First-principles data

r²SCAN+rVV10 predicts that chalcopyrite LiInTe$_{2}$ (I-42d, no. 122) has a static k value of 9.1. As measured, it has a static permittivity of 7.9 (tetragonal).
DFT-r2SCAN gives Li$_{2}$La$_{2}$Y$_{4}$Ga (I4/mmm, no. 139) an ω$_{max}$(Γ) without LO-TO splitting of 292 cm⁻¹, a lowest optic-mode frequency ω$_{opt}$,min of 37 cm⁻¹ and a vibrational frequency of lanthanum moving in phase with its own copies of 63 cm⁻¹.
DFT-HSE06 gives SrAlNbO$_{5}$ (C2/c, no. 15) a calculated lowest direct bandgap of 4.83 eV and a calculated band gap with SOC of 4.72 eV.
DFT-r2SCAN predicts that K3Ba4Mn12Ga4As16 (P-3m1) has a bulk modulus K of 46 GPa.
DFT-r2SCAN predicts that Hf2Nb9Tc (Pmm2) has a magnetic moment per atom of 0.00 μB/atom.
DFT-HSE06 predicts that perovskite KTaO$_{3}$ (carriers: electrons) has a minimum vertical separation between the two lowest conduction bands near the CBM (HSE06, up to 5 eV) of 0.00 eV.
perturbation theory (r²SCAN) predicts that Zn$_{2}$BiSb$_{3}$ (P4$_{1}$, no. 76) (temperature: 600, bands: hse06, carriers: electrons, doping: 19) has an ε$_{inf}$ specified in the AMSET settings of 14.1.
a learned potential, harmonic, on a structure that the potential relaxed and DFT didn't gives La$_{5}$Rh$_{3}$ (I-4, no. 82) a minimum optical mode frequency at Γ from a machine-learning force field (MLFF, imaginary modes negative) of 31 cm⁻¹, a highest Γ-point phonon frequency without LO-TO splitting (machine-learning potential) of 143 cm⁻¹, a lowest cell-doubling zone-boundary phonon frequency (MLIP, imaginary modes shown as negative) of 16 cm⁻¹, a largest imaginary phonon frequency from a machine-learning potential (given as negative, 0 if none) of 0 cm⁻¹, a maximum phonon frequency (machine-learning potential) of 145 cm⁻¹ and a first moment of the normalised phonon DOS from a machine-learned potential of 88 cm⁻¹.
r²SCAN+rVV10 gives (NO)(PF$_{6}$) (P1, no. 1) a formation energy from the elements of -2.15 eV/atom.
r²SCAN+rVV10 predicts that Ta9As (Cmcm) has a density ρ of 16.00 g/cm3, an energy relative to the most stable decomposition products of 25 meV/atom, an energy of cohesion of 7.96 eV/atom and a DOS at the Fermi level of 0.89 per eV per atom.
anisotropic Eliashberg theory in r²SCAN gives Co3BeSi4 (C2/m) a T$_{c}$ (anisotropic Eliashberg, r2SCAN) of 2.5 K.
a learned potential, harmonic, on a structure that the potential relaxed and DFT didn't predicts that V$_{2}$Mo$_{2}$Fe$_{2}$Si$_{5}$ (Ibam, no. 72) has a minimum optical mode frequency at Γ from a machine-learning force field (MLFF, imaginary modes negative) of 115 cm⁻¹, a highest Γ-point phonon frequency without LO-TO splitting (machine-learning potential) of 525 cm⁻¹, a lowest cell-doubling zone-boundary phonon frequency (MLIP, imaginary modes shown as negative) of 74 cm⁻¹, a largest imaginary phonon frequency from a machine-learning potential (given as negative, 0 if none) of 0 cm⁻¹, a maximum phonon frequency (machine-learning potential) of 525 cm⁻¹ and a first moment of the normalised phonon DOS from a machine-learned potential of 269 cm⁻¹.